RPBE on rescaled rev-vdW-DF2 geometries gives subsurface interstitial B under the Ni/Si-terminated NiSi(010) surface (axes b < a < c, 1.7 B atoms/nm², most stable site 2.15 to 4.3 Å deep) (remark: the same calculation in rev-vdW-DF2 missed its lab check on pure metals) a B absorption energy E_abs referenced to gas-phase BH3 − 3/2 H2 (negative values are exothermic) of 0.89 eV and an energy referenced to boron adsorbed on the surface of 1.13 eV.
RPBE on rescaled rev-vdW-DF2 geometries gives subsurface interstitial B under the Ni-terminated δ-Ni2Si(100) surface (b<a<c axes, B at 1.9 atoms per nm², lowest-energy site in the 2.15–4.3 Å depth range) (remark: the same calculation in rev-vdW-DF2 missed its lab check on pure metals; the clean slab may be magnetic; a host atom moved far off its site; metastable, as a structure with a displaced host atom lies lower) a B absorption energy E_abs referenced to gas-phase BH3 − 3/2 H2 (negative values are exothermic) of 0.87 eV.
RPBE on rescaled rev-vdW-DF2 geometries predicts that atomic fluorine incorporated interstitially just below the Al-terminated (110) facet of Al3Ti (F areal density 1.4 nm⁻², energetically preferred site in the top 2.15 Å of the solid) (remark: the same calculation in rev-vdW-DF2 missed its lab check on pure metals) has an E_abs of F (gas ref. HF − 0.5 H2, exothermic negative) of 0.90 eV and an energy referenced to fluorine adsorbed on the surface of 2.15 eV.
BEEF-vdW on rescaled rev-vdW-DF2 geometries gives subsurface interstitial C beneath the ferromagnetic Co(0001) surface (2.1 C/nm², most stable site at a depth of 2.15–4.3 Å) (remark: the same calculation in rev-vdW-DF2 missed its lab check on pure metals) an E_abs(C) relative to gas-phase CH4 minus 2 H2 (negative = energetically favorable) of 2.22 eV and an energy referenced to carbon adsorbed on the surface of 0.08 eV.
BEEF-vdW on rescaled rev-vdW-DF2 geometries predicts that subsurface B interstitial in tetragonal MoSi2(110), Mo/Si-terminated (B areal density 1.9 nm⁻², energetically preferred site in the top 2.15 Å of the solid) (remark: the same calculation in rev-vdW-DF2 missed its lab check on pure metals; metastable, as a structure with a displaced host atom lies lower) has a B absorption energy E_abs referenced to gas-phase BH3 − 3/2 H2 (negative values are exothermic) of -0.14 eV and an energy referenced to boron adsorbed on the surface of 0.07 eV.
r²SCAN+rVV10 on rescaled rev-vdW-DF2 geometries gives atomic carbon incorporated interstitially just below the Sc-terminated (010) facet of ScSi (lattice axes ordered c < a < b, 1.7 C/nm², most favourable site in the top 2.15 Å) (remark: the same calculation in rev-vdW-DF2 missed its lab check on pure metals; a host atom moved far off its site) an E_abs(C) relative to gas-phase CH4 minus 2 H2 (negative = energetically favorable) of 2.12 eV and an energy referenced to carbon adsorbed on the surface of -0.55 eV.
RPBE on rescaled rev-vdW-DF2 geometries gives subsurface interstitial Si beneath the ferromagnetic Ni(100) surface (1.8 Si/nm², most stable site at a depth of 2.15–4.3 Å) (remark: the same calculation in rev-vdW-DF2 missed its lab check on pure metals; metastable, as a structure with a displaced host atom lies over 1 eV lower) an absorption energy (Si taken from solid Si, negative if exothermic) of 1.72 eV and an energy referenced to silicon adsorbed on the surface of 2.83 eV.
RPBE on rescaled rev-vdW-DF2 geometries predicts that C49-TiSi2(021), Si termination, with H in a subsurface interstitial site (axes a < c < b, 1.2 H atoms/nm², most stable site 2.37 to 4.73 Å deep) (remark: the same calculation in rev-vdW-DF2 missed its lab check on pure metals; the real surface would probably be partly covered by its own adatoms) has an absorption energy per H atom with respect to H2 gas (negative when exothermic) of 1.02 eV and an energy referenced to hydrogen adsorbed on the surface of 1.25 eV.
rev-vdW-DF2 gives subsurface interstitial S under the stepped Ir(211) surface (1.4 S atoms/nm², most stable site 2.15 to 4.3 Å deep) (remark: this method missed its lab check on pure metals; metastable, as a structure with a displaced host atom lies over 1 eV lower) a sulfur absorption energy from H2S gas with release of H2 gas (positive = endothermic) of 4.56 eV and an energy referenced to sulfur adsorbed on the surface of 7.10 eV.
rev-vdW-DF2 gives a subsurface O interstitial in RhAl(110) (Al/Rh termination) (O areal density 1.3 nm⁻², energetically preferred site in the top 2.15 Å of the solid) (remark: this method missed its lab check on pure metals) an oxygen absorption energy from H2O gas with release of H2 gas (positive = endothermic) of 2.64 eV and an energy referenced to oxygen adsorbed on the surface of 3.26 eV.
RPBE on rescaled rev-vdW-DF2 geometries gives interstitial fluorine beneath the stepped Rh(211) surface (1.4 F/nm², most stable site at a depth of 2.15–4.3 Å) (remark: the same calculation in rev-vdW-DF2 missed its lab check on pure metals; metastable, as a structure with a displaced host atom lies lower) an E_abs of F (gas ref. HF − 0.5 H2, exothermic negative) of 5.21 eV and an energy referenced to fluorine adsorbed on the surface of 5.50 eV.
RPBE on rescaled rev-vdW-DF2 geometries gives a subsurface O interstitial in TiSi(210) (Si/Ti termination) (axes b < c < a, 1.0 O atoms/nm², most stable site up to 2.15 Å deep) (remark: the same calculation in rev-vdW-DF2 missed its lab check on pure metals; a host atom moved far off its site) an oxygen absorption energy from H2O gas with release of H2 gas (positive = endothermic) of 0.38 eV and an energy referenced to oxygen adsorbed on the surface of 1.60 eV.
BEEF-vdW on rescaled rev-vdW-DF2 geometries predicts that Ti(0001) with subsurface interstitial H (H areal density 1.9 nm⁻², energetically preferred site in the top 2.15 Å of the solid) (remark: the same calculation in rev-vdW-DF2 missed its lab check on pure metals; magnetic, but relaxed without spin) has an absorption energy per H atom with respect to H2 gas (negative when exothermic) of -0.28 eV and an energy referenced to hydrogen adsorbed on the surface of 0.70 eV.
BEEF-vdW on rescaled rev-vdW-DF2 geometries predicts that atomic carbon incorporated interstitially just below the Si-terminated (021) facet of ZrSi2 (c < a < b, 1.6 C nm⁻², lowest-energy site between 2.58 and 5.16 Å below the surface) (remark: the same calculation in rev-vdW-DF2 missed its lab check on pure metals) has an E_abs(C) relative to gas-phase CH4 minus 2 H2 (negative = energetically favorable) of 3.67 eV and an energy referenced to carbon adsorbed on the surface of 2.14 eV.
rev-vdW-DF2 predicts that Ru(10-10) with subsurface interstitial F (1.4 F/nm², most stable site at a depth of 2.15–4.3 Å) (remark: this method missed its lab check on pure metals) has an E_abs of F (gas ref. HF − 0.5 H2, exothermic negative) of 5.86 eV and an energy referenced to fluorine adsorbed on the surface of 6.55 eV.
BEEF-vdW on rescaled rev-vdW-DF2 geometries gives Pd(111) with subsurface interstitial F (1.7 F/nm², most stable site at a depth of 2.15–4.3 Å) (remark: the same calculation in rev-vdW-DF2 missed its lab check on pure metals; a host atom moved far off its site) an E_abs of F (gas ref. HF − 0.5 H2, exothermic negative) of 3.07 eV and an energy referenced to fluorine adsorbed on the surface of 2.61 eV.
rev-vdW-DF2 predicts that subsurface interstitial H under the Al/Ru-terminated RuAl(110) surface (1.3 H atoms/nm², most stable site up to 2.15 Å deep) (remark: this method missed its lab check on pure metals) has an absorption energy per H atom with respect to H2 gas (negative when exothermic) of 0.34 eV and an energy referenced to hydrogen adsorbed on the surface of 1.01 eV.
rev-vdW-DF2 gives N-terminated ε-TaN(10-11) slab with B in a subsurface interstitial position (1.2 B/nm², most stable site at a depth of 2.15–4.3 Å) (remark: this method missed its lab check on pure metals) a B absorption energy E_abs referenced to gas-phase BH3 − 3/2 H2 (negative values are exothermic) of 3.02 eV and an energy referenced to boron adsorbed on the surface of 3.53 eV.